Relaxed structures from a DFT study of an ordered monolayer of the carboxylic acid C12H25NO2 (R-COOH → RCOO* + H*, R = 11-aminoundecyl, H* on a surface anion) on bare AlN(10-10)

They can include metastable forms, forms that only their symmetry keeps from distorting, and reference structures, such as a clean host or a free molecule. Many lattices were held, and may come from another functional. Learned potentials proposed many of the starting structures, and made any amorphous part.

A slab (40 Al, 24 C, 50 H, 42 N and 4 O atoms), relaxed in rev-vdW-DF2 with the first 40 atoms held:
160
Lattice="-13.2937 -1.4621 0 -0.3952 -5.8486 0 0 0 48" pbc="T T F"
N -5.389 -6.379 1
N -13.207 -4.917 1
N -2.651 -4.917 1
N -10.469 -3.455 1
N -7.731 -1.993 1
Al -12.383 -6.46 1.201
Al -9.645 -4.998 1.201
Al -6.907 -3.536 1.201
Al -4.17 -2.074 1.201
Al -1.432 -0.612 1.201
N -10.665 -6.383 1.84
Al -4.295 -5.133 1.763
N -7.927 -4.92 1.84
Al -12.113 -3.671 1.763
Al -1.557 -3.671 1.763
N -5.19 -3.458 1.84
Al -9.376 -2.209 1.763
N -13.008 -1.996 1.84
N -2.452 -1.996 1.84
Al -6.638 -0.747 1.763
N -4.031 -5.627 3.64
N -11.849 -4.165 3.64
N -1.293 -4.165 3.64
N -9.112 -2.703 3.64
N -6.374 -1.241 3.64
Al -10.961 -5.829 3.68
Al -0.405 -5.829 3.68
Al -8.223 -4.367 3.68
Al -5.485 -2.905 3.68
Al -2.747 -1.443 3.68
N -12.045 -7.092 4.535
Al -5.674 -5.846 4.512
N -9.308 -5.63 4.535
Al -2.936 -4.384 4.512
N -6.57 -4.168 4.535
Al -10.754 -2.921 4.512
Al -0.198 -2.921 4.512
N -3.832 -2.706 4.535
Al -8.017 -1.459 4.512
N -1.094 -1.244 4.535
Al -12.332 -6.566 6.341
N -5.397 -6.349 6.324
N -13.23 -4.894 6.334
N -2.653 -4.894 6.336
N -10.487 -3.446 6.325
Al -4.108 -2.178 6.343
Al -9.582 -5.121 6.353
Al -6.846 -3.644 6.356
N -7.741 -1.962 6.35
Al -1.374 -0.728 6.351
Al -7.034 -6.542 7.226
N -10.689 -6.381 7.23
Al -4.306 -5.097 7.215
N -7.947 -4.883 7.245
Al -12.139 -3.641 7.213
N -5.193 -3.416 7.238
Al -9.399 -2.207 7.218
N -13.02 -1.956 7.246
N -2.469 -1.985 7.241
Al -1.568 -3.652 7.26
Al -10.922 -5.834 9.037
N -4.025 -5.639 8.998
N -11.856 -4.188 8.997
Al -8.194 -4.397 9.132
N -1.285 -4.164 9.128
Al -5.518 -2.935 9.064
N -9.132 -2.73 9.072
Al -2.696 -1.441 9.055
N -6.335 -1.224 9.074
Al -0.054 -0.019 9.075
Al -8.067 -1.357 9.693
N -9.314 -5.654 9.895
Al -5.688 -5.715 9.877
Al -2.962 -4.427 9.915
N -6.568 -4.141 9.912
Al -10.789 -2.963 9.883
Al -0.212 -2.814 9.905
N -3.812 -2.738 9.895
N -11.636 -1.282 9.89
N -1.102 -1.241 9.919
H -12.217 -6.843 10.861
H -4.007 -2.443 10.862
O -5.089 -6.151 11.603
O -12.804 -4.722 11.628
O -3.18 -4.92 11.711
O -10.902 -3.482 11.664
C -4.053 -5.713 12.218
C -11.7 -4.356 12.168
H -10.503 -6.763 12.384
H -2.663 -2.22 12.7
H -9.27 -5.566 12.762
C -10.162 -6.069 13.172
C -11.269 -5.026 13.441
H -8.679 -2.76 13.372
H -1.422 -1.182 13.391
C -2.442 -1.568 13.565
C -3.434 -0.385 13.604
H -12.141 -5.518 13.894
H -7.418 -1.639 13.913
H -1.436 -4.06 13.974
H -4.402 -0.722 14.003
H -10.885 -4.257 14.136
H -3.435 -5.432 14.246
C -8.377 -2.106 14.213
C -9.833 -6.87 14.429
H -7.383 -4.726 14.52
C -2.508 -2.398 14.845
H -10.365 -1.501 14.802
C -1.408 -3.455 14.902
H -3.503 -2.881 14.912
H -0.431 -2.936 14.895
H -6.143 -3.627 15.141
H -9.498 -6.184 15.232
H -13.241 -1.573 15.179
C -7.136 -4.063 15.372
C -8.178 -2.948 15.475
H -2.434 -1.735 15.727
H -9.151 -3.397 15.76
H -5.829 -0.836 15.804
C -13.628 -6.858 16.135
C -1.473 -4.375 16.122
H -12.662 -6.316 16.155
H -2.449 -4.897 16.158
H -12.046 -3.485 16.307
H -7.901 -2.278 16.315
H -5.016 -5.582 16.503
C -6.026 -6.007 16.658
C -7.059 -4.882 16.664
H -8.058 -5.31 16.874
H -1.428 -3.765 17.045
H -4.83 -2.799 17.11
H -10.761 -5.352 17.328
C -12.063 -2.948 17.277
H -11.132 -2.348 17.302
C -13.264 -2.002 17.298
H -0.908 -1.127 17.264
H -6.842 -4.201 17.511
H -3.612 -1.716 17.81
C -4.632 -2.121 17.96
C -5.634 -0.968 17.955
H -6.65 -1.375 18.127
H -13.681 -7.297 18.257
C -10.811 -4.894 18.336
H -12.955 -4.58 18.382
C -12.03 -3.971 18.412
H -9.232 -1.511 18.378
H -9.889 -4.293 18.455
H -5.811 -6.133 18.798
H -2.829 -3.822 18.952
N -3.792 -4.112 19.147
H -11.76 -6.591 19.285
C -4.664 -2.931 19.251
N -9.31 -1.114 19.32
C -10.823 -6.014 19.382
H -12.033 -3.446 19.386
H -5.694 -3.289 19.434
H -8.82 -6.481 19.501
H -3.767 -4.625 20.032
H -4.407 -2.262 20.101
H -10.836 -5.575 20.395
